monoclinic CrUF6 (C2/m)
functional: r2SCAN+U
mean Bader charge (Cr): 1.70 e
mean Bader charge (U): 2.84 e
mean Bader charge (F): -0.76 e

rhombohedral KTl2NdI6 (R3)
functional: r2SCAN+rVV10
electron density of states mass: 5.3 m_e
effective density of conduction states at 300 K: 3.1e+20 per cm³
distance to the next conduction band: 0.00 eV
hole mass: 1.4 m_e
hole density of states mass: 1.3 m_e
effective density of valence states at 300 K: 3.7e+19 per cm³

monoclinic Sr2In3PaSe6 (C2/m)
functional: r2SCAN+rVV10
field gradient Vzz (Sr): 1.88 ×10²¹ V/m²
field gradient's asymmetry (Sr): 0.67
quadrupole coupling size (Sr): 13.9 MHz
highest NQR line (Sr): 2.23 MHz
field gradient Vzz (Pa): 8.45 ×10²¹ V/m²
field gradient's asymmetry (Pa): 0.67

Cs6SI2Cl2 (C2/m)
functional: r2SCAN+rVV10 shifted to the HSE06 gap
refractive index at 589 nm (along b): 1.69
refractive index at 589 nm (at 53° from a): 1.69
refractive index at 589 nm (at 35° from c): 1.73

tetragonal V5Cr4Fe (P4/mmm)
functional: r2SCAN meta-GGA
mean Bader basin volume (V): 11.3 Å³
mean Bader basin volume (Cr): 13.9 Å³
mean Bader basin volume (Fe): 14.8 Å³

monoclinic Cu3Mo2O10 (P21/c)
functional: r2SCAN meta-GGA
mean Bader charge (Cu): 1.36 e
mean Bader charge (Mo): 2.73 e
mean Bader charge (O): -0.95 e

tetragonal Rb4IrO5 (I4)
functional: r2SCAN meta-GGA
electron density of states mass: 3.0 m_e
effective density of conduction states at 300 K: 1.3e+20 per cm³
distance to the next conduction band of its spin: 0.11 eV
hole mass: 23 m_e
hole density of states mass: 17 m_e
effective density of valence states at 300 K: 1.8e+21 per cm³

Rh5IrPt6 (Immm)
functional: r2SCAN meta-GGA
electrons per atom (filled shells, Rh 4d): 8.2
band centre from the Fermi level (filled shells, Rh 4d): -2.83 eV
electrons per atom (filled shells, Ir 5d): 7.8
band centre from the Fermi level (filled shells, Ir 5d): -3.43 eV
electrons per atom (filled shells, Pt 5d): 8.8
band centre from the Fermi level (filled shells, Pt 5d): -3.94 eV

GeSi2Se6 (C2/c)
functional: r2SCAN+rVV10
nearest neighbours (Si–Se): 2.27 Å
nearest neighbours (Ge–Se): 2.36 Å

Ca2SnSe4 (Pnma)
functional: r2SCAN+rVV10
electrons per atom (filled shells, Sn 5s): 1.2
band centre from the valence band top (filled shells, Sn 5s): -7.63 eV
electrons per atom (filled shells, Sn 5p): 2.1
electrons per atom (filled shells, Se 4p): 5.0
band centre from the valence band top (filled shells, Se 4p): -1.47 eV

rhombohedral ZnSn(SO4)2 (R-3)
functional: r2SCAN meta-GGA
energy of formation: -1.47 eV/atom

hexagonal YbCdSn (P-62m)
functional: r2SCAN meta-GGA
states at Fermi level with spin-orbit coupling: 0.51 per eV per atom

rhombohedral Sr3Pd7In2 (R-3m)
functional: r2SCAN meta-GGA
width of hyperbolic range: 0.00 eV
mean interband ε2 from 800 to 2500 nm: 32

tetragonal Ni2PdPt (P4/mmm)
functional: r2SCAN meta-GGA
interband ε2 (0.5 eV): 70
interband ε2 (0.75 eV): 37
interband ε2 (1 eV): 38
interband ε2 (1.25 eV): 36
interband ε2 (1.5 eV): 33
interband ε2 (2 eV): 20

monoclinic Sc2Mn17C2 (C2/m)
functional: r2SCAN meta-GGA
states at the Fermi level: 0.60 per eV per atom

tetragonal Ta6MoFe (I4/mmm)
functional: r2SCAN meta-GGA
electrons per atom (filled shells, Ta 5d): 4.0
band centre from the Fermi level (filled shells, Ta 5d): -2.02 eV
electrons per atom (filled shells, Mo 4d): 5.5
band centre from the Fermi level (filled shells, Mo 4d): -2.12 eV
electrons per atom (filled shells, Fe 3d): 6.8
band centre from the Fermi level (filled shells, Fe 3d): -1.88 eV

tetragonal HfRu4Sn3 (I4/mmm)
functional: r2SCAN meta-GGA
absorption of a small sphere in water (400 to 700 nm): 9.6 μm²/μm³
absorption of a small sphere in water (700 to 1350 nm): 4.3 μm²/μm³

monoclinic RhTi2Se6 (C2/m)
functional: r2SCAN+rVV10
remark: metallic, and in good metals electrons carry most of the heat
bulk over shear modulus: 1.99
longitudinal sound speed: 3.31 km/s
transverse sound speed: 1.81 km/s
mean sound speed: 2.02 km/s
Debye temperature: 216 K
minimum lattice thermal conductivity: 0.50 W/(m K)

tetragonal LaY2InC (P4/mmm)
functional: r2SCAN meta-GGA
mean Bader basin volume (La): 24.0 Å³
mean Bader basin volume (Y): 18.4 Å³
mean Bader basin volume (In): 47.9 Å³
mean Bader basin volume (C): 19.8 Å³

cubic Hf2CuZn (Fm-3m)
functional: r2SCAN meta-GGA
volume: 17.3 Å³/atom

tetragonal Ca5InSn4 (P4/mmm)
functional: r2SCAN meta-GGA
elastic constant (C11): 74.1 GPa
elastic constant (C12): 16.1 GPa
elastic constant (C13): 27.1 GPa
elastic constant (C33): 96.2 GPa
elastic constant (C44): 29.6 GPa
elastic constant (C66): 25.5 GPa

tetragonal La4Ga2N (I4/mmm)
functional: r2SCAN meta-GGA
quadrupole coupling size (N): 1.72 MHz
highest NQR line (N): 1.29 MHz

monoclinic Tl3FeF6 (P21/c)
functional: r2SCAN+U shifted to the HSE06 gap
refractive index at long wavelengths: 1.85
electronic permittivity: 3.42
refractive index at 589 nm: 1.90
birefringence at long wavelengths: 0.057
birefringence at 589 nm: 0.069
Abbe number: 24

tetragonal Ti2V2Pd (I4/mmm)
functional: r2SCAN meta-GGA
width of hyperbolic range: 0.00 eV
mean interband ε2 from 800 to 2500 nm: 58

monoclinic Rb3La2PuTe6 (C2/m)
functional: r2SCAN+rVV10
effective density of valence states at 300 K: 6.1e+19 per cm³
distance to the next valence band of its spin: 0.00 eV
distance to the valence top of the other spin: 0.43 eV

Rb2Tl2Te3 (C2/m)
functional: r2SCAN+rVV10
band centre from the Fermi level (filled shells, Te 5s): -10.57 eV
electrons per atom (filled shells, Te 5p): 4.6
band centre from the Fermi level (filled shells, Te 5p): -1.79 eV

tetragonal TiPd14Ag (P4/mmm)
functional: r2SCAN meta-GGA
states at the Fermi level per eV per atom of its element (Ti 3d): 0.24
states at the Fermi level per eV per atom of its element (Pd 4d): 1.08
states at the Fermi level per eV per atom of its element (Ag 4d): 0.070

monoclinic K2PaU2S6 (C2/m)
functional: HSE06 hybrid DFT
calculated least direct gap: 0.84 eV

PdPt3 (I4/mmm)
functional: r2SCAN meta-GGA
remark: metallic, and in good metals electrons carry most of the heat
electronic thermal conductivity by Wiedemann Franz at 300 K: 51 W/(m K)
bulk over shear modulus: 3.97
longitudinal sound speed: 4.13 km/s
transverse sound speed: 1.79 km/s
mean sound speed: 2.03 km/s
Debye temperature: 243 K
minimum lattice thermal conductivity: 0.70 W/(m K)

Pa2Se4Br (Ima2)
functional: r2SCAN+rVV10
states at Fermi level with spin-orbit coupling: 0.48 per eV per atom

orthorhombic LaPtCu2Ga2 (Cmmm)
functional: r2SCAN meta-GGA
mean Bader charge (La): 1.55 e
mean Bader charge (Pt): -1.26 e
mean Bader charge (Cu): -0.27 e
mean Bader charge (Ga): 0.12 e

orthorhombic MoIr3 (Pmmn)
functional: r2SCAN meta-GGA
interband ε2 (0.5 eV): 66
interband ε2 (0.75 eV): 49
interband ε2 (1 eV): 42
interband ε2 (1.25 eV): 56
interband ε2 (1.5 eV): 50
interband ε2 (2 eV): 42